DFT results

Zn2VPO6 (R3) / derived from harmonic phonons (r2SCAN+U, with PBEsol+U's Born charges) / harmonic volumetric heat capacity at 298 K (r2SCAN+U) 3.22 MJ/(m³·K)
rhombohedral MgMoF6 (No. 148) / derived from harmonic phonons (r2SCAN+U, with PBE+U's Born charges) / harmonic volumetric heat capacity at 298 K (r2SCAN+U) 2.58 MJ/(m³·K)